First-principles data

PBE0-D3(BJ) on r2SCAN+rVV10 geometries run on a-SiOₓ (x = 1.5, Si44O66 model), reaction Si-Si + H2 → Si-H + H-Si of one molecule with one Si-Si bond, at one 2.41 Å bond picked as typical, with the attacked Si bonded to 4 Si, and the leaving Si to 2 O and 2 Si at angles of 102°, 110° and 118° to the bond (remark: not checked against measurements; the glass is a bond-switching model) finished: energy of the pre-reaction complex relative to the gas-phase molecule and the bare glass = -0.17 eV